Formula & Symmetry & System & Method & DOS within ~0.4 eV of E$_{F}$ [states/eV per atom] \\
\hline
Ta3Nb3W4Mo4 & Amm2 & Amm2 order with 33% unlike pairs & SOGGA & 0.639 \\